When PbGe3 in P-4m2 is calculated with RPBE, the electronic DOS in a window of about ±0.4 eV centered on the Fermi energy is 0.117 states/eV per atom.

We ran GGA-PBE on cobalt at the iridium position (Co_Ir) in RuIr in R-3m (1/16 substitution) and found that its electronic DOS in a window of about ±0.4 eV centered on the Fermi energy is 1.017 states/eV per atom.

We ran AM05 on Ge4SnC3 in P3m1 and found that its electronic DOS in a window of about ±0.4 eV centered on the Fermi energy is 0.174 states/eV per atom.

When a neutral titanium vacancy (V_Ti) (10-fold site) in ZrTi3Si8 in C222 (supercell size: 36 atoms) is calculated with GGA-PBEsol, the electronic DOS in a window of about ±0.4 eV centered on the Fermi energy is 0.408 states/eV per atom.

We ran r²SCAN on ZrSeTe in P-6m2 and found that its electronic DOS in a window of about ±0.4 eV centered on the Fermi energy is 0.373 states/eV per atom.

We ran WC on Nb2SiC in P4/mmm and found that its electronic DOS in a window of about ±0.4 eV centered on the Fermi energy is 0.522 states/eV per atom.

We ran GGA-PBE on diamond-cubic Ge in Fd-3m and found that its electronic DOS in a window of about ±0.4 eV centered on the Fermi energy is 0.036 states/eV per atom.

When a neutral tellurium vacancy (V_Te) (next to 2 Bi) in BiSb3Te6 in Cm (supercell size: 30 atoms) is calculated with SCAN (remark: doubtful: the average over energy may be far from the value at the Fermi level itself, and can even change the other way), the electronic DOS in a window of about ±0.4 eV centered on the Fermi energy is 0.165 states/eV per atom.

When AgAl3 in P4/mmm (-1% biaxial strain in the (001) plane) is calculated with RPBE, the electronic DOS in a window of about ±0.4 eV centered on the Fermi energy is 0.317 states/eV per atom.

We ran GGA-PBE on a neutral silver vacancy (V_Ag) (13-fold site) in Ag2NiSn in P4/nmm (supercell size: 32 atoms) and found that its electronic DOS in a window of about ±0.4 eV centered on the Fermi energy is 0.481 states/eV per atom.

We ran GGA-PBEsol on bismuth at the zirconium position (Bi_Zr) in ZrTiH4 in C2/m (1/4 substitution) and found that its electronic DOS in a window of about ±0.4 eV centered on the Fermi energy is 0.382 states/eV per atom.

We ran r²SCAN on a neutral palladium vacancy (V_Pd) in L12 Pd3Fe (supercell size: 32 atoms) and found that its electronic DOS in a window of about ±0.4 eV centered on the Fermi energy is 0.679 states/eV per atom, its spin polarization near the Fermi level is -41.20 %, its net μ_spin per cell is 34.39 μB and its maximum site-projected spin moment is 3.529 μB.

We ran optB88-vdW on a neutral tungsten-on-molybdenum antisite defect (W_Mo) (site 2 of 2) in TaWMo2Se8 in Pmm2 (supercell size: 24 atoms) (remark: doubtful) and found that its electronic DOS in a window of about ±0.4 eV centered on the Fermi energy is 0.273 states/eV per atom.

When a neutral titanium vacancy (V_Ti) in 1T-TiS2 (biaxially strained by +1.5% in the (0001) plane, cell of 27 atoms) is calculated with GFN1-xTB (tight binding), the electronic DOS in a window of about ±0.4 eV centered on the Fermi energy is 0.571 states/eV per atom.

We ran GGA-PBEsol on NbSi2C3 in I-4m2 and found that its electronic DOS in a window of about ±0.4 eV centered on the Fermi energy is 0.376 states/eV per atom.

We ran AM05 on Al substituting for Si (site 3 of 3) in TaSiC2 in P3m1 (1 in 9) and found that its electronic DOS in a window of about ±0.4 eV centered on the Fermi energy is 0.302 states/eV per atom.